First-principles data

K4BaP2S8 in Ibam, #72 was studied in r2SCAN+rVV10, where its band centre from the valence band top (filled shells, S 3p) equals -1.77 eV.
Within DFT-r2SCAN, CaPd3Au in Imma is found to have a colour CIELAB (L*) of 80, a colour CIELAB (a*) of -2, a colour CIELAB (b*) of 5 and a colour CIELAB (C*) of 5.
Ni3Mn2Cr(PO4)6 in P1, #1 was studied in r2SCAN+U, where its mean Bader basin volume (Ni) equals 8.1 Å³, its mean Bader basin volume (Mn) equals 9.2 Å³, its mean Bader basin volume (Cr) equals 6.9 Å³, its mean Bader basin volume (P) equals 2.9 Å³ and its mean Bader basin volume (O) equals 14.6 Å³.
ZrP2S8 in P-4n2, #118 was studied in r2SCAN+rVV10, where its electron density of states mass equals 4.0 m_e, its effective density of conduction states at 300 K equals 2e+20 per cm³, its distance to the next conduction band equals 0.00 eV, its hole mass equals 1.9 m_e, its hole density of states mass equals 6.7 m_e and its effective density of valence states at 300 K equals 4.4e+20 per cm³.